Simulation summary

| formula | space group | system | method | remark | result |
|---|---|---|---|---|---|
| La<sub>2</sub>Sc<sub>2</sub>O<sub>5</sub> | #74 | - | r²SCAN | only rough, in a semimetal | ratio of the second-greatest to the greatest of the three principal plasma energies 0.97 |
| HgAs<sub>2</sub> | #164 | - | r2SCAN+rVV10 | - | formation energy 0.04 eV/atom |
| Nb<sub>2</sub>RuB<sub>2</sub> | #128 | compare: mixture | RPBE against the same mixture relaxed again | - | energy in RPBE above the mixture of its competing phases 32 meV per atom |
| MnWO4 | P2/c | temperature: 300 | HSE | - | share of the heat-carrying phonons' scattering that is by four-phonon collisions at 300 K by the Boltzmann equation in HSE06 6.9 %; free path beyond which half of the heat is carried at 300 K by the Boltzmann equation in HSE06 12.8 nm |